{"compound": "Ga₂S₃ (gallium(III) sulfide)", "space_group": "Cm", "system": "(010) face, 7.3 Å thin film", "method": "WC", "remark": "doubtful: the cells may differ in a second way, such as a distortion that only some of them made, so their differences needn't come from the stated change", "electron affinity χ [eV]": 3.78}
{"compound": "Nb₃SBr₇", "space_group": "P3m1", "system": "free-standing 2D crystal, 2-layer", "method": "optB88-vdW", "remark": "doubtful", "electron affinity χ [eV]": 6.03}
{"compound": "(100) CdZnO₂ surface", "space_group": "Pna2₁", "system": "5.9 Å thin film", "method": "r2SCAN", "electron affinity χ [eV]": 4.60}
{"compound": "LaYO₃ (lanthanum yttrium oxide)", "space_group": "R-3", "system": "(0001) face, 10.2 Å thin film", "method": "r2SCAN", "electron affinity χ [eV]": 0.56}
{"compound": "In₂PSb", "system": "(110) thin film, ca. 9 Å thick, outermost phosphorus exchanged for nitrogen", "method": "r2SCAN", "electron affinity χ [eV]": 4.17}
{"compound": "Sb₂SSe₂", "space_group": "R-3m", "system": "free-standing 2D crystal, 2-layer", "method": "r²SCAN+D3(BJ)", "electron affinity χ [eV]": 4.83}
{"compound": "(010) K₂AgVS₄ surface", "space_group": "Fddd", "system": "16.1 Å thin film", "method": "LDA", "electron affinity χ [eV]": 4.21}
{"compound": "(11-20) Ca₂Zn₂SiGe surface", "space_group": "P-6m2", "system": "8.4 Å thin film", "method": "MGGAC", "electron affinity χ [eV]": 3.23}
{"compound": "AgInTiS3", "space_group": "Cmcm", "system": "(010) surface, 22.7 Å film", "method": "HSE06", "electron affinity χ [eV]": 4.08}
{"compound": "Ba4BiI5", "space_group": "Immm", "system": "(100) surface, 5.2 Å film", "method": "BEEF-vdW", "electron affinity χ [eV]": 2.73}
{"compound": "(11-20) Cd₂SnS₂Se surface", "space_group": "P3m1", "system": "4.0 Å thin film", "method": "PBEsol", "electron affinity χ [eV]": 3.48}
{"compound": "(010) LaBiO₂Se surface", "space_group": "P2₁/m", "system": "6.1 Å thin film", "method": "r²SCAN+D4", "electron affinity χ [eV]": 2.05}
{"compound": "Ge2Si3", "space_group": "C2/c", "system": "(001) surface, 9.3 Å film, hydrogen-capped", "method": "r2SCAN", "electron affinity χ [eV]": 3.37}
{"compound": "(010) Cs₄PtO₄ surface", "space_group": "C2/m", "system": "6.6 Å thin film", "method": "r2SCAN", "electron affinity χ [eV]": 1.44}
{"compound": "HfSn₂Se₆", "space_group": "P-31m", "system": "free-standing 2D crystal, 3-layer", "method": "rev-vdW-DF2", "electron affinity χ [eV]": 5.98}
{"compound": "(110) CuAsO₄ surface", "space_group": "I4₁md", "system": "4.5 Å thin film", "method": "optB88-vdW", "electron affinity χ [eV]": 7.54}
{"compound": "(100) NaAg₂Cl₃ surface", "space_group": "I4/mmm", "system": "5.8 Å thin film", "method": "PBEsol", "electron affinity χ [eV]": 3.77}
{"compound": "BaZnO₂ (barium zincate)", "space_group": "Pna2₁", "system": "(100) face, 12.6 Å thin film", "method": "HISS", "electron affinity χ [eV]": 0.61}
{"compound": "(110) Sr₅N₂S₂ surface", "space_group": "C2/m", "system": "13.4 Å thin film", "method": "HISS", "electron affinity χ [eV]": 1.98}
{"compound": "K2Na2HgAs2", "space_group": "R-3m", "system": "(11-20) surface, 8.0 Å film", "method": "MS0", "electron affinity χ [eV]": 2.39}
{"compound": "(100) orthorhombic zinc tin nitride surface", "space_group": "Pna2₁", "system": "8.8 Å thin film", "method": "LAK", "electron affinity χ [eV]": 4.81}
{"compound": "(010) CsHIF₇ surface", "space_group": "P-1", "system": "15.5 Å thin film", "method": "r2SCAN", "electron affinity χ [eV]": 3.18}
{"compound": "(100) Na₂TlPS₄ surface", "space_group": "I-42m", "system": "3.5 Å thin film", "method": "r²SCAN+rVV10", "electron affinity χ [eV]": 3.58}
{"compound": "(010) LuMoO₄Cl surface", "space_group": "P-1", "system": "11.9 Å thin film", "method": "HSE06", "electron affinity χ [eV]": 4.85}